{"compound": "SiO2 on biaxially strained Si0.5Ge0.5(001) (in-plane lattice constant of Si)", "system": "Si dangling bond (backed by two Si and one Ge, a centre of the Pb family) near the interface, 0.9 Å into the Si0.5Ge0.5 from interface 1, total charge 0, reaction: Si• + HCl → Si-Cl + H", "method": "HISS + transition-state theory with a kT/h prefactor", "remark": "one path at one site in one model; a route with other bond changes is lower; the released atom ends up bonded, not free; not checked against measurements", "log10(kf/s⁻¹) with zero-point energy correction at 125 °C": 5.3, "log10(kf/s⁻¹) with zero-point energy correction at 400 °C": 8.7}
{"compound": "a regular Si-O bond near the interface of HfO2/nitrided SiO2 on Si(001)", "system": "1.4 Å into the amorphous SiO2 from interface 2, the first interface of SiO2 with HfO2, total charge 0, reaction: Si-O + H2 → Si-H + H-O", "method": "RPBE + transition-state theory with a kT/h prefactor", "remark": "one path at one site in one model; an end point may not be fully relaxed; the path dips below its start; the reactants have a lower arrangement; not checked against measurements", "log10(kf/s⁻¹) with zero-point energy correction at 125 °C": -13.4, "log10(kf/s⁻¹) with zero-point energy correction at 400 °C": -2.4}
{"compound": "intact Al-Sn bond near the interface of a-Al2O3 on SnO(001)", "system": "0.7 Å into the SnO from interface 1, total charge 0, reaction: Al-Sn + HCl → Al-Cl + H-Sn", "method": "RPBE + transition-state theory with a kT/h prefactor", "remark": "one path at one site in one model; not checked against measurements", "log10(kf/s⁻¹) with zero-point energy correction at 125 °C": 1.2, "log10(kf/s⁻¹) with zero-point energy correction at 400 °C": 6.2, "log10 k_−1 (k_−1 in s⁻¹, reverse step, ZPE-corrected) at 125 °C": 10.1, "log10 k_−1 (k_−1 in s⁻¹, reverse step, ZPE-corrected) at 400 °C": 11.5}
{"compound": "Si dangling bond back-bonded to three O atoms near the interface of SiO2 on Si0.75Ge0.25(110) strained to Si", "system": "4.3 Å into the amorphous SiO2 from interface 2, total charge 0, reaction: Si-F + H2O → Si-OH + HF", "method": "r2SCAN+rVV10 + transition-state theory with a kT/h prefactor", "remark": "one path at one site in one model; not checked against measurements", "log10(kf/s⁻¹) with zero-point energy correction at 125 °C": -1.9, "log10(kf/s⁻¹) with zero-point energy correction at 400 °C": 4.4, "log10 k_−1 (k_−1 in s⁻¹, reverse step, ZPE-corrected) at 125 °C": 4.5, "log10 k_−1 (k_−1 in s⁻¹, reverse step, ZPE-corrected) at 400 °C": 8.2}